DFT results

ScInGaN3 in P3m1, neutral N vacancy (next to 3 In and 3 Sc), 24-atom cell, from the pure elements by DFT (PBE) (remark: doubtful: it includes the strain energy of another functional's geometry) -> defect formation energy 2.48 eV
Ga₃AlAs₄ in P3m1, trigonal, neutral arsenic vacancy (VAs) (site 4 of 4), 32-site supercell, all Δμ = 0 relative to the elemental phases by r2SCAN meta-GGA -> defect formation energy 3.52 eV
ZrCuSi₂ in P4/nmm, tetragonal, neutral silicon vacancy (VSi) (4-fold site), biaxially strained by -1% in the (001) plane (ordered-cell indices), supercell of 32 atoms, chemical potentials of the pure elements by PET-OMAD-S (machine-learned potential) -> defect formation energy 2.17 eV
Mg₄ZnS₅ in C2/m, monoclinic, neutral sulfur vacancy (VS) (next to 6 Mg), 30-site supercell, all Δμ = 0 relative to the elemental phases by DFT (PBE) -> defect formation energy 4.01 eV
InGa2AlSb4 in R3m, neutral In interstitial, 32-atom cell, from the pure elements by PBE+D3 (remark: doubtful: it includes the strain energy of another functional's geometry) -> defect formation energy 1.90 eV
NaSi₂N₃ in Cm, monoclinic, neutral nitrogen vacancy (VN) (3-fold site), 36-site supercell, all Δμ = 0 relative to the elemental phases by r2SCAN meta-GGA (remark: doubtful) -> defect formation energy 6.05 eV
SnSi₅C₆ in P3m1, trigonal, neutral carbon vacancy (VC) (site 3 of 6), 48-site supercell, all Δμ = 0 relative to the elemental phases by MACE-MPA-0+D3(BJ) (machine-learned potential) -> defect formation energy -0.68 eV
MgGeN₂ in R3m, rhombohedral, neutral nitrogen vacancy (VN) (next to 3 Ge and 1 Mg), 28-site supercell, all Δμ = 0 relative to the elemental phases by DFT (PBE) (remark: doubtful: it includes the strain energy of another functional's geometry) -> defect formation energy 2.40 eV